Computed values

According to DFT (r2SCAN), tetragonal PtSi$_{2}$Ti$_{2}$ (P4/mbm) has a bulk modulus B of 181 GPa.
At the MACE-MPA-0+D3(BJ) (machine-learned potential) level, orthorhombic N$_{2}$NbOY (Ima2) shows a bulk modulus B of 180 GPa.